Calculated properties

We ran DFT (r2SCAN) on La9B3C6Br5 (Pmmn, no. 59) and found that its shortest B–C bond length is 1.48 Å, its shortest La–C bond length is 2.43 Å, its shortest La–B bond length is 2.64 Å and its shortest La–Br bond length is 3.13 Å.
We ran DFT (r2SCAN) on La2IrB10 (Pbam) and found that its elastic stiffness constant C44 is 122 GPa, its elastic stiffness constant C55 is 121 GPa and its elastic stiffness constant C66 is 208 GPa.